We ran GGA-PBEsol on TiHfMg2O6 (space group R3, rhombohedral) (+1.5% uniaxial strain along [0001]) and found that its energy relative to the unstrained cell is 1.683 meV/atom and its uniaxial stress, positive in tension is 3.364 GPa.